transition-state theory on rev-vdW-DF2//r²SCAN+rVV10 gives the reaction O-H* + MoO2Cl2 → O-MoO2Cl* + HCl at a full inhibitor layer of trimethoxy(propyl)silane (bound by Si(nPr)(OMe)3 + H* → SiC5H13O2* + CH4O; 2.8 per nm²) on amorphous SiO₂ with 4.1 OH/nm² (1.45 nm² cell, gas at 10 Pa) (remark: not checked against measurements; one patch of a glass that a learned potential made; the slab has a lower form; with estimated vibrations) a Arrhenius activation energy of the reaction from the adsorbed state (400 °C) of 1.42 eV, a log10 of the rate constant of the reaction from the adsorbed state in s⁻¹ (400 °C) of 0.7, a log10 of the reverse rate constant in s⁻¹ (400 °C) of 12.7 and a log10 of the reaction probability per collision (400 °C) of -14.3.
transition-state theory on r²SCAN+rVV10 predicts that the reaction Hf(NMe2)4 → C8H23HfN4* + H* (by C-H scission; Hf(NMe2)4 = tetrakis(dimethylamido)hafnium) at a full inhibitor layer of HCOOH (bound by HCOOH → CHO2* + ½ H2; 7.4 per nm²), less one molecule per cell, on bare W(110) surface (1.48 nm² cell, gas at 10 Pa) (remark: not checked against measurements; with estimated vibrations) has a Arrhenius activation energy of the reaction from the adsorbed state (250 °C) of 0.87 eV, a log10 of the prefactor of the reaction from the adsorbed state in s⁻¹ (250 °C) of 8.5, a log10 of the rate constant of the reaction from the adsorbed state in s⁻¹ (250 °C) of 0.2, a log10 of the reverse rate constant in s⁻¹ (250 °C) of 10.4 and a log10 of the reaction probability per collision (250 °C) of -10.9.
transition-state theory on rev-vdW-DF2//r²SCAN+rVV10 gives the reaction RuO4 → RuO3* + O* at a full inhibitor layer of trichloro(propyl)silane (bound by Si(nPr)Cl3 → SiC3H7Cl2* + Cl*; 1.7 per nm²) on bare TiN(100) (1.78 nm² cell, gas at 10 Pa) (remark: not checked against measurements; its electronic state is in doubt; with estimated vibrations) a Arrhenius activation energy of the reaction from the adsorbed state (250 °C) of 1.62 eV, a log10 of the rate constant of the reaction from the adsorbed state in s⁻¹ (250 °C) of -2.5, a log10 of the reverse rate constant in s⁻¹ (250 °C) of 9.4 and a log10 of the forward rate per site in s⁻¹, ignoring the reverse reaction (250 °C) of -2.5.
transition-state theory on rev-vdW-DF2//r²SCAN+rVV10 gives the reaction NiCp2 → C10H9Ni* + H* (by C-H scission; NiCp2 = bis(cyclopentadienyl)nickel) on bare Ru(0001) (1.01 nm² cell, gas at 10 Pa) (remark: this method missed its lab check on sticking probabilities; crowded by its periodic images; the adsorbed molecule has a nearly broken bond) a Arrhenius activation energy of the reaction from the adsorbed state (250 °C) of 0.11 eV and a log10 of the rate constant of the reaction from the adsorbed state in s⁻¹ (250 °C) of 11.2.
transition-state theory on rev-vdW-DF2//r²SCAN+rVV10 predicts that the reaction [C6H6N]* + TaCl5 → Cl* + [C6H6N]TaCl4 at a full inhibitor layer of aniline (bound by aniline → C6H6N* + ½ H2; 5.4 per nm²), less one molecule per cell, on bare Cu(111) surface (1.48 nm² cell, gas at 10 Pa) (remark: not checked against measurements; a higher saddle may lie on the way; a lower path may exist; an unconfirmed saddle; with estimated vibrations) has a Arrhenius activation energy of the reaction from the adsorbed state (400 °C) of 2.44 eV, a log10 of the rate constant of the reaction from the adsorbed state in s⁻¹ (400 °C) of -5.5 and a log10 of the reaction probability per collision (400 °C) of -20.0.
transition-state theory on r²SCAN+rVV10 predicts that the reaction MoOF3* + H2 → MoHOF2* + HF on amorphous Si3N4 with 4.3 NH2 and 4.3 NH per nm², carrying the product of N-H* + MoOF4 → N-MoOF3* + HF (1.16 nm² cell, gas at 10 Pa) (remark: not checked against measurements; an unconfirmed saddle; its edge-sharing tetrahedra may be unusually reactive; one patch of a glass that a learned potential made; the slab has a lower form; with estimated vibrations) has a Arrhenius activation energy of the reaction from the adsorbed state (250 °C) of 1.57 eV, a log10 of the prefactor of the reaction from the adsorbed state in s⁻¹ (250 °C) of 11.9, a log10 of the rate constant of the reaction from the adsorbed state in s⁻¹ (250 °C) of -3.2, a log10 of the reverse rate constant in s⁻¹ (250 °C) of 7.3 and a log10 of the reaction probability per collision (250 °C) of -16.3.
transition-state theory on rev-vdW-DF2//r²SCAN+rVV10 predicts that the reaction Ru(tmm)(CO)3 → Ru(tmm)(CO)2* + CO* (Ru(tmm)(CO)3 = tricarbonyl(trimethylenemethane)ruthenium) at a full inhibitor layer of acetylacetone (enol) (bound by Hacac → C5H7O2* + ½ H2; 3.3 per nm²), less one molecule per cell, on bare Mo(110) surface (1.54 nm² cell, gas at 10 Pa) (remark: not checked against measurements; from a constrained structure, not a true saddle; the top may be a constrained point on the way into the layer; with estimated vibrations) has a Arrhenius activation energy of the reaction from the adsorbed state (250 °C) of 0.84 eV, a log10 of the rate constant of the reaction from the adsorbed state in s⁻¹ (250 °C) of 5.3, a log10 of the reverse rate constant in s⁻¹ (250 °C) of 0.6 and a log10 of the forward rate per site in s⁻¹, ignoring the reverse reaction (250 °C) of -4.3.
transition-state theory on optB88-vdW//r²SCAN+rVV10 gives the reaction [C4H9S]* + Ru(EtCp)2 → EtCp* + [C4H9S]Ru(EtCp) (Ru(EtCp)2 = bis(ethylcyclopentadienyl)ruthenium) at a full inhibitor layer of butanethiol (bound by BuSH + OH* → C4H9S* + H2O; 5.2 per nm²) on amorphous InGaZnO₄ with 6.9 OH/nm² (1.16 nm² cell, gas at 10 Pa) (remark: not checked against measurements; from a constrained structure, not a true saddle; one patch of a glass that a learned potential made; the slab has a lower form; with estimated vibrations) a Arrhenius activation energy of the reaction from the adsorbed state (250 °C) of 3.19 eV, a log10 of the rate constant of the reaction from the adsorbed state in s⁻¹ (250 °C) of -18.1 and a log10 of the reaction probability per collision (250 °C) of -28.0.